Simulation summary

LAK on r2SCAN geometries gives an O atom (bonded to 2 In and 1 Ga at 1.87 to 2.17 Å) in amorphous 2:2:1 indium-gallium-zinc oxide (sample 7, generated by quenching, no defect introduced) (remark: such values missed their lab check; a learned potential made the glass) a ¹⁷O C_Q of 5.09 MHz.